oxygen on two atomic layers of platinum supported on the (110) face of niobium (strain +2%) was studied in BEEF-vdW (Quantum ESPRESSO, free layers: 2, layers: 4) (remark: may be unconverged), where its ΔΦ at 1/4 ML equals 0.22 eV.

the Σ3(111) grain boundary of molybdenum with solute O in interstice 3 was studied in PET-MAD (a learned potential), where its segregation energy normalized by the number of defects equals -2.17 eV and its grain boundary excess volume equals 0.606 Å.